Q: What does r²SCAN+rVV10 give for Ba2HfTe2Se2 (Pbam)?
A: The formation energy is -1.83 eV/atom.

Task: estimate the PBE, for the best-conducting or the mean polarisation result for LiMgPd2Sb2 (P-4m2) (wavelength: 633, thickness: 10).
Answer: energy of the lowest plasmon for the best-conducting or the mean polarisation 2.33 eV